Computed values

r2SCAN meta-GGA predicts that a Ga atom (bonded to 4 O; 2.63 Å from the defect) at an O vacancy holding one H (charge +1; as H on metal; the missing O was bonded to 2 Ga and 2 Zn; nearest metals Zn at 1.6 Å, Zn at 2.2 Å, Ga at 2.3 Å, Ga at 2.6 Å and Ga at 3.5 Å) in a-InGaZnO4 obtained at a quenching rate of 3 K ps⁻¹ (remark: such values missed their lab check; a learned potential made the glass) has a ⁷¹Ga quadrupolar coupling constant C_Q of -20.8 MHz and an asymmetry parameter η of the electric field gradient tensor of 0.22.